First-principles data

Compound, Symmetry, Case, Theory, Electron work function [eV]
La2Sc2O, P-3m1, (01-12) surface, r2SCAN meta-GGA, 2.95
Hg2 Yb1, P6/mmm, (11-22) face, r2SCAN meta-GGA, 3.46
Nb1 O1 Ti2, Cmmm, (110) face, r2SCAN meta-GGA, 3.86
Zr3Ru, I-42m, (100) surface, r2SCAN meta-GGA, 3.50
Fe1 Mo5 V6, Immm, (011) face, r2SCAN meta-GGA, 3.89
CaNi2Sn, P63/mmc, "(0001) surface, no spin", r2SCAN meta-GGA, 2.02
Sc4Sb3S, Cmmm, (201) surface, r2SCAN meta-GGA, 3.86
Er4 Ge4 Li1, Pnma, (120) face, r2SCAN meta-GGA, 3.38
C1 O5 Sc5, C2/m, (001) face, r2SCAN meta-GGA, 2.54
Al7 Cu2 Ru1, P4/mnc, (211) face, r2SCAN meta-GGA, 4.24
Pt1 Sn1 Sr1, Pnma, (101) face, r2SCAN+rVV10, 2.58
Ga1 Hf2, I4/mcm, (332) face, r2SCAN meta-GGA, 4.20
O1 Zr2, P-3m1, (0001) face, r2SCAN meta-GGA, 4.01
Ca2 Si3 Zn2, Cmcm, (110) face, r2SCAN meta-GGA, 2.48
Nb6Co16Ge7, Fm-3m, (100) surface, r2SCAN meta-GGA, 4.80
Hf2 Hg1, I4/mmm, (001) face, r2SCAN meta-GGA, 4.07